Calculated properties

At the transition-state theory on rev-vdW-DF2//r2SCAN+rVV10 level, the reaction HBpin → B(pin)* + H* (HBpin = pinacolborane) on clean molybdenum (110) surface (surface cell area 1.12 nm², p = 10 Pa) (remark: this method missed its lab check on sticking probabilities; assumes that the H is carried off) shows a log10 of the net rate per site in s⁻¹ at 150 °C, for this reaction in the absence of competing ones of 4.4, a log10 of the net rate per site in s⁻¹ at 250 °C, for this reaction in the absence of competing ones of 4.3, a log10 of the net rate per site in s⁻¹ at 350 °C, for this reaction in the absence of competing ones of 4.3 and a log10 of the net rate per site in s⁻¹ at 450 °C, for this reaction in the absence of competing ones of 4.2.
According to transition-state theory on r2SCAN+rVV10, the reaction [C2H3O2]* + Ru(tmm)(CO)3 → [C2H3O2]Ru(tmm)(CO)2* + CO (Ru(tmm)(CO)3 = tricarbonyl(trimethylenemethane)ruthenium) at a full inhibitor layer of acetic acid (bound by AcOH + OH* → C2H3O2* + H2O; 6.7 per nm²) on amorphous HfO2 with 6.7 OH per 100 Å² of surface (surface cell area 1.19 nm², p = 10 Pa) (remark: not checked against measurements; an unconfirmed saddle; one patch of a glass that a learned potential made; with estimated vibrations) has a log10 of the net rate per site in s⁻¹ at 150 °C, for this reaction in the absence of competing ones of -16.5, a log10 of the net rate per site in s⁻¹ at 250 °C, for this reaction in the absence of competing ones of -13.5 and a log10 of the net rate per site in s⁻¹ at 350 °C, for this reaction in the absence of competing ones of -11.4.
At the transition-state theory on HSE06-D3(BJ)//r2SCAN+rVV10 level, the reaction HfCl4 → HfCl3* + Cl* (opening one of the surface's Si-N bonds) on amorphous Si3N4 bearing 4.3 fluorine atoms and 4.3 NH groups per square nanometer (surface cell area 1.16 nm², p = 10 Pa) (remark: r2SCAN+rVV10 missed its lab check on sticking probabilities; its edge-sharing tetrahedra may be unusually reactive; one patch of a glass that a learned potential made; the product can fall back, so it assumes a further step that takes 1 s; the saddle covers only part of the step; the slab has a lower form; with estimated vibrations) shows a log10 of the net rate per site in s⁻¹ at 150 °C, for this reaction in the absence of competing ones of -7.0, a log10 of the net rate per site in s⁻¹ at 250 °C, for this reaction in the absence of competing ones of -8.2, a log10 of the net rate per site in s⁻¹ at 350 °C, for this reaction in the absence of competing ones of -9.1 and a log10 of the net rate per site in s⁻¹ at 450 °C, for this reaction in the absence of competing ones of -9.8.
According to transition-state theory on HSE06-D3(BJ)//r2SCAN+rVV10, the reaction O-[C3H9Si]* + Ru(acac)3 → O-Ru(acac)2* + [C3H9Si]acac (Ru(acac)3 = tris(acetylacetonato)ruthenium) at a full inhibitor layer of (dimethylamino)trimethylsilane (bound by SiMe3(NMe2) + H* → SiC3H9* + C2H7N; 0.7 per nm²) on SiOCH model surface of methylated a-SiO2 (2.8 Si-CH3/nm², 1.4 OH/nm²) (surface cell area 1.45 nm², p = 10 Pa) (remark: not checked against measurements; a higher saddle may lie on the way; crowded by its periodic images; from a constrained structure, not a true saddle; one patch of a glass that a learned potential made; the slab may have a lower form; with estimated vibrations) has a log10 of the net rate per site in s⁻¹ at 150 °C, for this reaction in the absence of competing ones of -27.6, a log10 of the net rate per site in s⁻¹ at 250 °C, for this reaction in the absence of competing ones of -23.3 and a log10 of the net rate per site in s⁻¹ at 350 °C, for this reaction in the absence of competing ones of -20.4.
At the transition-state theory on optB88-vdW//r2SCAN+rVV10 level, the reaction O-H* + Ru(tmm)(CO)3 → O-Ru(CO)3(tmm·H)* (Ru(tmm)(CO)3 = tricarbonyl(trimethylenemethane)ruthenium) at a full inhibitor layer of (dimethylamino)trimethylsilane (bound by SiMe3(NMe2) + H* → SiC3H9* + C2H7N; 2.5 per nm²), less one molecule per cell, on amorphous Si2N2O surface terminated with 1.7 NH2, 3.4 OH and 3.4 NH groups per nm² (surface cell area 1.18 nm², p = 10 Pa) (remark: not checked against measurements; its edge-sharing tetrahedra may be unusually reactive; one patch of a glass that a learned potential made; the product can fall back, so it assumes a further step that takes 1 s; the slab has a lower form; with estimated vibrations) shows a log10 of the net rate per site in s⁻¹ at 150 °C, for this reaction in the absence of competing ones of -19.6, a log10 of the net rate per site in s⁻¹ at 250 °C, for this reaction in the absence of competing ones of -18.5 and a log10 of the net rate per site in s⁻¹ at 350 °C, for this reaction in the absence of competing ones of -17.8.
According to transition-state theory on rev-vdW-DF2//r2SCAN+rVV10, the reaction MoCl5 → MoCl4* + Cl* at a full inhibitor layer of acetylacetone (enol) (bound by Hacac + OH* → C5H7O2* + H2O; 2.8 per nm²) on native cobalt oxide, modelled as wurtzite CoO(0001) with 5.7 bridging OH/nm² (surface cell area 1.40 nm², p = 10 Pa) (remark: not checked against measurements; a higher saddle may lie on the way; from a constrained structure, not a true saddle; its electronic state is in doubt; other bonds change too; the product can fall back, so it assumes a further step that takes 1 s; this method nearly closes the oxide's gap; with estimated vibrations) has a log10 of the net rate per site in s⁻¹ at 250 °C, for this reaction in the absence of competing ones of -4.8, a log10 of the net rate per site in s⁻¹ at 400 °C, for this reaction in the absence of competing ones of -3.6 and a log10 of the net rate per site in s⁻¹ at 550 °C, for this reaction in the absence of competing ones of -2.9.
At the transition-state theory on r2SCAN+rVV10 level, the reaction [S]* + HfCl4 → Cl* + [S]HfCl3* at a full inhibitor layer of 1,2-ethanedithiol (bound by ethanedithiol → C2H4* + 2 S* + H2; 2.0 per nm²) on clean tungsten (110) surface (surface cell area 1.48 nm², p = 10 Pa) (remark: not checked against measurements; the product can fall back, so it assumes a further step that takes 1 s; with estimated vibrations) shows a log10 of the net rate per site in s⁻¹ at 150 °C, for this reaction in the absence of competing ones of -1.1, a log10 of the net rate per site in s⁻¹ at 250 °C, for this reaction in the absence of competing ones of -3.5 and a log10 of the net rate per site in s⁻¹ at 350 °C, for this reaction in the absence of competing ones of -5.2.
At the transition-state theory on r2SCAN+rVV10 level, the reaction [C4H6O2]H* + RuO4 → [C4H6O2]ORuO2(OH)* at a full inhibitor layer of butanoic acid (bound by nPrCOOH → C4H7O2* + ½ H2; 6.1 per nm²) on clean copper (111) surface (surface cell area 1.48 nm², p = 10 Pa) (remark: not checked against measurements; an unconfirmed saddle; the adsorbed precursor is ionized, so this holds only at about one per cell; with estimated vibrations) shows a log10 of the net rate per site in s⁻¹ at 150 °C, for this reaction in the absence of competing ones of -6.7, a log10 of the net rate per site in s⁻¹ at 250 °C, for this reaction in the absence of competing ones of -5.4 and a log10 of the net rate per site in s⁻¹ at 350 °C, for this reaction in the absence of competing ones of -4.5.